DFT results

Compound & Symmetry & Method & Result \\
\hline
ScMgBi2 & P-3m1 & r²SCAN+rVV10 & calculated density 7.40 g/cc; energy relative to competing phases 66 meV/atom; cohesive energy E$_c$ 3.28 eV atom⁻¹; total density of states (TDOS) at E$_F$ 0.44 per eV per atom \\
CsCu$_2$NbO$_4$ & I4/mcm & r2SCAN & calculated density 3.98 g/cc; energy relative to competing phases 131 meV/atom; cohesive energy E$_c$ 5.04 eV atom⁻¹ \\
CsCaSb & P4/nmm & r²SCAN+rVV10 & calculated density 3.83 g/cc; energy relative to competing phases -97 meV/atom; cohesive energy E$_c$ 2.96 eV atom⁻¹ \\
AuScSe2 & R-3m & r²SCAN+rVV10 & calculated density 6.49 g/cc; energy relative to competing phases 106 meV/atom; cohesive energy E$_c$ 4.51 eV atom⁻¹ \\
Co$_3$Ni$_2$BeGe$_3$ & P3m1 & r2SCAN & calculated density 8.42 g/cc; energy relative to competing phases 163 meV/atom; cohesive energy E$_c$ 4.37 eV atom⁻¹; total density of states (TDOS) at E$_F$ 0.45 per eV per atom \\
GaTiTeSe$_2$Cl & P$\bar{3}$m1 & r²SCAN+D4 & calculated density 4.67 g/cc; total density of states (TDOS) at E$_F$ 0.15 per eV per atom \\
Zr$_6$Te$_5$ & Amm2 & r²SCAN+rVV10 & calculated density 7.26 g/cc; energy relative to competing phases 52 meV/atom; cohesive energy E$_c$ 5.35 eV atom⁻¹; total density of states (TDOS) at E$_F$ 0.31 per eV per atom \\
Ti$_9$Si$_2$C$_6$ & P$\bar{3}$1m & r2SCAN & calculated density 4.35 g/cc; energy relative to competing phases 88 meV/atom; cohesive energy E$_c$ 6.57 eV atom⁻¹; total density of states (TDOS) at E$_F$ 0.24 per eV per atom \\
BaSnN$_2$ & R$\bar{3}$m & r²SCAN+rVV10 & calculated density 7.47 g/cc; energy relative to competing phases 269 meV/atom; cohesive energy E$_c$ 4.10 eV atom⁻¹ \\
Ba$_2$Ir$_3$O$_8$ & C2/m & r2SCAN & calculated density 8.27 g/cc; energy relative to competing phases 42 meV/atom; cohesive energy E$_c$ 5.29 eV atom⁻¹ \\
Nb3GaSi5 & P3121 & r2SCAN & calculated density 6.07 g/cc; energy relative to competing phases 26 meV/atom; cohesive energy E$_c$ 5.54 eV atom⁻¹; total density of states (TDOS) at E$_F$ 0.21 per eV per atom \\
Y$_3$ThGe$_3$ & R3c & r2SCAN & calculated density 6.69 g/cc; energy relative to competing phases 42 meV/atom; cohesive energy E$_c$ 5.19 eV atom⁻¹; total density of states (TDOS) at E$_F$ 0.73 per eV per atom \\
Mo$_4$GaB$_4$ & Immm & r2SCAN & calculated density 8.54 g/cc; cohesive energy E$_c$ 5.97 eV atom⁻¹; total density of states (TDOS) at E$_F$ 0.328 per eV per atom \\
Sc$_4$Sn$_2$N$_3$ & P$\bar{3}$m1 & r2SCAN & calculated density 5.43 g/cc; cohesive energy E$_c$ 5.60 eV atom⁻¹; total density of states (TDOS) at E$_F$ 0.27 per eV per atom \\
YInAl$_2$O$_6$ & Pmn2$_1$ & r2SCAN & calculated density 5.87 g/cc; energy relative to competing phases 50 meV/atom; cohesive energy E$_c$ 6.15 eV atom⁻¹ \\
AuAlTe$_2$ & I$\bar{4}$2d & r2SCAN & calculated density 6.63 g/cc; energy relative to competing phases 43 meV/atom; cohesive energy E$_c$ 3.23 eV atom⁻¹ \\